First-principles data

- Ga7AlN6P2 [Cm], neutral N vacancy (site 2 of 6), 32-atom cell: rev-vdW-DF2 calculated highest occupied to lowest unoccupied eigenvalue gap 0.000 eV
- M-YTaO4 [C2/c], Cu substituting for Ta, 25% Cu: PBEsol+SOC (remark: doubtful: the cells may differ in a second way, such as a distortion that only some of them made, so their differences needn't come from the stated change) calculated highest occupied to lowest unoccupied eigenvalue gap 0.144 eV
- akimotoite (MgSiO3) [R-3], Ir substituting for Mg, 1 in 14: LDA calculated highest occupied to lowest unoccupied eigenvalue gap 0.000 eV
- Cd1 Pb5 S3 Se3 [Pmm2, no. 25], neutral Cd self-interstitial (Cd(i)), 24-atom simulation cell: HSE06 calculated highest occupied to lowest unoccupied eigenvalue gap 0.120 eV
- Ag2 Fe1 O8 Rb1 V2 [P-3, no. 147], neutral Fe self-interstitial (Fe(i)), 42-atom simulation cell: HSE06 (remark: not the ground state) calculated highest occupied to lowest unoccupied eigenvalue gap 0.465 eV, total spin moment per cell 17 μ_B, largest atomic spin magnetic moment 4.176 μ_B
- As3 In6 P1 Sb2 [P-4m2, no. 115], neutral P self-interstitial (P(i)), 24-atom simulation cell: HSE06 calculated highest occupied to lowest unoccupied eigenvalue gap 0.000 eV
- Cu2 Se2 Si1 Te2 Zn1 [C2, no. 5], In incorporated on the Zn sublattice (In(Zn)), In doping level: 25%: DD-PBE0 calculated highest occupied to lowest unoccupied eigenvalue gap 0.000 eV
- tantalum arsenide [I4_1md, no. 109], W incorporated on the Ta sublattice (W(Ta)), sublattice concentration 1/18: PBEsol calculated highest occupied to lowest unoccupied eigenvalue gap 0.000 eV
- silver(III) oxide [Fdd2, no. 43], Se incorporated on the Ag sublattice (Se(Ag)), Se doping level: 25%: MGGAC calculated highest occupied to lowest unoccupied eigenvalue gap 0.000 eV
- stibioclaudetite (SbAsO3) [P2_1/c, no. 14], Pb incorporated on the Sb sublattice (Pb(Sb)), sublattice concentration 1/8: M08-HX calculated highest occupied to lowest unoccupied eigenvalue gap 3.622 eV, total spin moment per cell 1 μ_B, largest atomic spin magnetic moment 0.290 μ_B
- open-framework silicon (Si24), Li substitutional (Li(Si)) (site 2 of 3), sublattice concentration 1/36: LDA calculated highest occupied to lowest unoccupied eigenvalue gap 0.000 eV
- Ba3 Cu2 Rb2 S10 Sb2 [C2/m, no. 12], neutral Sb antisite on the S site (Sb(S)) (next to 1 Cu and 1 S), 38-atom simulation cell: HSEsol calculated highest occupied to lowest unoccupied eigenvalue gap 0.759 eV, total spin moment per cell 1 μ_B, largest atomic spin magnetic moment 0.231 μ_B
- In2Ga2AsSb3 [Amm2], neutral As vacancy, 32-atom cell: r2SCAN calculated highest occupied to lowest unoccupied eigenvalue gap 0.000 eV
- L12 Pd3Sn [Pm-3m, no. 221], Rh incorporated on the Sn sublattice (Rh(Sn)), sublattice concentration 1/8: PBEsol (remark: doubtful: the moment doesn't fit the electron count, so bands are partly filled on this k-mesh) calculated highest occupied to lowest unoccupied eigenvalue gap 0.000 eV
- Al2 As1 Sb1 [P3m1, no. 156], neutral Sb vacancy (V(Sb)) (site 1 of 2), 32-atom simulation cell: r2SCAN calculated highest occupied to lowest unoccupied eigenvalue gap 0.000 eV
- RuAl2 [I4/mmm], Hg substituting for Al, 1 in 18: PBEsol calculated highest occupied to lowest unoccupied eigenvalue gap 0.000 eV